{"formula": "monoclinic HfO2", "sg": "P21/c", "case": "vacancy of Hf, charge -4, atom: O with 2 Hf at 1.93 to 1.99 Å, 2.1 Å from the defect", "xc": "HSE06 ΔSCF on r²SCAN geometries", "remark": "such values missed their lab check", "O 1s core-level shift relative to the same site in the perfect crystal [eV]": -1.86, "ΔEB(O 1s) relative to the perfect-crystal O site average [eV]": -2.12}
{"formula": "amorphous InZnO_x (In/Zn = 5/1)", "case": "O atom (neighbours In at 2.14 Å (which has 6 O), In at 2.21 Å (5 O), In at 2.27 Å (5 O), In at 2.36 Å (5 O); 1.92 Å from the defect) at an O vacancy (charge +2; the missing O was bonded to 2 In and 1 Zn; nearest metals In at 1.9 Å, Zn at 2.0 Å, In at 2.2 Å, In at 3.0 Å and In at 3.2 Å)", "xc": "HSE06 ΔSCF on r²SCAN geometries", "remark": "not checked against measurements; a learned potential made the glass; the structure isn't a minimum in HSE06; without the cell's charged background, about 0.2 eV higher per unit of positive charge", "O 1s core-level binding energy shift relative to the O average in the defect-free film [eV]": 0.40}